DFT results

| Compound | Symmetry | System | Theory | Remark | Result |
|---|---|---|---|---|---|
| Al2PAs | P3m1 | -0.75% biaxial strain in the (0001) plane | r²SCAN | - | elastic strain energy 1.443 meV/atom; average of the two in-plane principal stresses (tension taken as positive) -1.436 GPa |
| chalcopyrite CuAlSe2 | I-42d | +1.5% biaxial strain in the (001) plane | PET-OMAD-S (machine-learned potential) | - | elastic strain energy 2.096 meV/atom; average of the two in-plane principal stresses (tension taken as positive) 1.049 GPa |
| monoclinic Ga₂PAs | Cm | +3% uniaxial strain along [100], other dimensions held | CHGNet 0.3.0+D3(BJ) (machine-learned potential) | - | elastic strain energy 5.439 meV/atom; uniaxial stress (tension positive) 2.609 GPa |
| orthorhombic Ba₂SrTi₃O₉ | Amm2 | +1.2% biaxial strain in the (001) plane | GGA-PBEsol | - | elastic strain energy 3.746 meV/atom; average of the two in-plane principal stresses (tension taken as positive) 4.070 GPa |
| monoclinic Pt₂CoNi₂Al₅ | C2/m | -1.6% uniaxial strain along [010] | PET-OMat-S (machine-learned potential) | - | elastic strain energy 1.290 meV/atom; uniaxial stress (tension positive) -1.949 GPa |
| rhombohedral Cd₅Se₂Te₃ | R3m | +2.25% shear strain between [1-100] and [11-20] | GGA-PBE | - | elastic strain energy 0.843 meV/atom; τ 0.355 GPa |
| cubic BaZrO₃ | Pm-3m | +2% uniaxial strain along [111], other dimensions held | LDA | - | elastic strain energy 5.238 meV/atom; uniaxial stress (tension positive) 5.696 GPa |
| orthorhombic CoNiCu | Imm2 | +3% biaxial strain in the (100) plane, other dimensions held | EAM (force field) | - | elastic strain energy 20.45 meV/atom; average of the two in-plane principal stresses (tension taken as positive) 8.580 GPa |
| monoclinic Fe₃PdNi₂ | C2/m | +1% biaxial strain in the (001) plane | EAM (force field) | - | elastic strain energy 1.892 meV/atom; average of the two in-plane principal stresses (tension taken as positive) 2.481 GPa |
| orthorhombic Ga₃As₂Sb | Imm2 | -3% biaxial strain in the (100) plane, other dimensions held | GGA-PBE | - | elastic strain energy 20.92 meV/atom; average of the two in-plane principal stresses (tension taken as positive) -4.613 GPa |
| monoclinic Ti₂IrNiSi₂ | P2₁/m | +1.5% uniaxial strain along [001] | GGA-PBE | - | elastic strain energy 2.043 meV/atom; uniaxial stress (tension positive) 3.401 GPa |
| trigonal CdZnS₂ | P3m1 | +2.4% biaxial strain in the (10-10) plane, other dimensions held | PET-OMat-S (machine-learned potential) | - | elastic strain energy 10.90 meV/atom; average of the two in-plane principal stresses (tension taken as positive) 2.993 GPa |
| orthorhombic Ta₂Nb₂AsP₃ | Pmm2 | +2.4% uniaxial strain along [100] | r²SCAN | - | elastic strain energy 7.282 meV/atom; uniaxial stress (tension positive) 6.017 GPa |
| rhombohedral Ga₄AlP₂As₃ | R3m | -2.25% biaxial strain in the (0001) plane | GGA-PBEsol | - | elastic strain energy 12.86 meV/atom; average of the two in-plane principal stresses (tension taken as positive) -4.149 GPa |
| Ni3Au | Imm2 | +0.5% biaxial strain in the (010) plane | EAM (force field) | - | elastic strain energy 0.496 meV/atom; average of the two in-plane principal stresses (tension taken as positive) 1.250 GPa |
| ZrPtS₂Se₂ | - | 2D slab, +0.8% biaxial strain in its plane | SevenNet-0 (machine-learned potential) | - | elastic strain energy 0.717 meV/atom; average in-plane stress σ_2D (+ tensile, − compressive) 0.367 N/m |
| tetragonal SnO₂ | I4/m | -0.8% uniaxial strain along [001] | rigid-ion Morse (force field) | - | elastic strain energy 0.877 meV/atom; uniaxial stress (tension positive) -2.340 GPa |
| tetragonal LaCuOSe | P4/nmm | +2% biaxial strain in the (001) plane, other dimensions held | GGA-PBE | - | elastic strain energy 8.285 meV/atom; average of the two in-plane principal stresses (tension taken as positive) 3.578 GPa |
| HfZrTi2NbN5 | Imm2 | +2% uniaxial strain along [010], other dimensions held | PET-OMAD-S (machine-learned potential) | - | elastic strain energy 7.062 meV/atom; uniaxial stress (tension positive) 10.14 GPa |
| ZnTe | F-43m | +0.75% biaxial strain in the (001) plane | PBE+D3 | - | elastic strain energy 0.512 meV/atom; average of the two in-plane principal stresses (tension taken as positive) 0.376 GPa |
| orthorhombic Si₂CN₄ | Aea2 | +3.6% biaxial strain in the (001) plane, other dimensions held | GFN1-xTB (tight binding) | - | elastic strain energy 42.05 meV/atom; average of the two in-plane principal stresses (tension taken as positive) 12.14 GPa |
| trigonal HfZr₂N₃ | P-3m1 | -3% biaxial strain in the (0001) plane, other dimensions held | SevenNet-l3i5 (machine-learned potential) | - | elastic strain energy 40.92 meV/atom; average of the two in-plane principal stresses (tension taken as positive) -19.10 GPa |
| monoclinic Sn₃Ge₂SiN₈ | Pm | -1.5% uniaxial strain along [100] | SevenNet-l3i5 (machine-learned potential) | - | elastic strain energy 0.981 meV/atom; uniaxial stress (tension positive) -1.418 GPa |
| monoclinic InGaAl₂O₆ | Cm | -1% uniaxial strain along [100] | MACE-MPA-0 (machine-learned potential) | - | elastic strain energy 0.532 meV/atom; uniaxial stress (tension positive) -1.514 GPa |
| AlB2-type MgB2 | P6/mmm | +3% uniaxial strain along [1-100] | PET-OMAD-S (machine-learned potential) | - | elastic strain energy 11.51 meV/atom; uniaxial stress (tension positive) 12.35 GPa |
| zinc-blende InP | F-43m | -1.5% biaxial strain in the (001) plane | GGA-PBE | - | elastic strain energy 3.427 meV/atom; average of the two in-plane principal stresses (tension taken as positive) -1.347 GPa |
| tetragonal Sr₂TiMoO₆ | I4/m | +2% biaxial strain in the (110) plane | r²SCAN | doubtful | elastic strain energy 10.16 meV/atom; average of the two in-plane principal stresses (tension taken as positive) 6.484 GPa |
| orthorhombic Bi₂O₃ | Fdd2 | +1% biaxial strain in the (010) plane | GGA-PBEsol | - | elastic strain energy 0.865 meV/atom; average of the two in-plane principal stresses (tension taken as positive) 0.941 GPa |
| hexagonal Mn₃Co₃AsP₂ | P-62m | +2.25% shear strain between [1-100] and [11-20] | PW91 | doubtful: it includes the strain energy of another functional's geometry | elastic strain energy 1.593 meV/atom |
| CdInAlO4 | R3m | +1% uniaxial strain along [11-20] | GGA-PBEsol | - | elastic strain energy 0.451 meV/atom; uniaxial stress (tension positive) 1.290 GPa |
| cubic Mo₆PtAl | Pm-3 | +1.6% biaxial strain in the (110) plane | GGA-PBEsol | - | elastic strain energy 10.39 meV/atom; average of the two in-plane principal stresses (tension taken as positive) 6.889 GPa |
| tetragonal ZrTiO₄ | I-4m2 | +1% uniaxial strain along [110], other dimensions held | rigid-ion Morse (force field) | - | elastic strain energy 1.292 meV/atom; uniaxial stress (tension positive) 3.180 GPa |